Formula, Symmetry, Method, RPBE ΔE_ads(*H) [eV]
GaCoYGe2(100) surface, I4mm, RPBE, -0.31